We ran DFT (LDA) on rhombohedral CaCu2Al(11-20) (R3m, rhombohedral) (10.4 Å slab) (remark: doubtful: it includes the strain energy of another functional's geometry) and found that its surface energy is 1.3 J/m². We ran DFT-PBEsol on monoclinic La6Co2N(110) (C2/m, monoclinic) (11.2 Å slab) and found that its surface energy is 0.7 J/m². When tetragonal Nb8In(110) (I4/mmm, tetragonal) (13.9 Å slab) is calculated with DFT-r2SCAN, the surface energy is 2.6 J/m². We ran DFT (LDA) on the (101) surface of Hf2Ge (I4/mcm) (6.1 Å film) (remark: doubtful: it includes the strain energy of another functional's geometry) and found that its surface energy is 2.4 J/m². When the (110) surface of AgCu7 (P4/mmm) (3.7 Å film) is calculated with DFT (LDA) (remark: doubtful: it includes the strain energy of another functional's geometry), the surface energy is 2.1 J/m². When tetragonal Nb5Te4(101) (I4/m, tetragonal) (13.7 Å slab) is calculated with DFT-HSE06 (remark: doubtful: it includes the strain energy of another functional's geometry), the surface energy is 1.1 J/m². We ran optPBE-vdW on tetragonal ScTiSi(001) (P4/nmm, tetragonal) (7.2 Å slab) and found that its surface energy is 1.1 J/m². When orthorhombic PdNi3B2(110) (Fmm2, orthorhombic) (3.7 Å slab) is calculated with vdW-DF (remark: doubtful: it includes the strain energy of another functional's geometry), the surface energy is 1.5 J/m². We ran DFT-PBEsol on cubic VCrMnSi(110) (F-43m, cubic) (6.0 Å slab) (remark: doubtful) and found that its surface energy is 2.8 J/m². When the (10-11) surface of MgNi2In4 (R-3m) (7.4 Å film) is calculated with DFT-HSE06 (remark: doubtful: it includes the strain energy of another functional's geometry), the surface energy is 0.9 J/m². We ran SCAN on rhombohedral ordered MgSe0.5Te0.5(11-20) (R-3m, rhombohedral) (8.0 Å slab) (remark: doubtful: it includes the strain energy of another functional's geometry) and found that its surface energy is 0.6 J/m². When the (100) surface of Ca2Pd2Au3 (C2/m) (13.4 Å film) is calculated with DFT-r2SCAN, the surface energy is 0.9 J/m².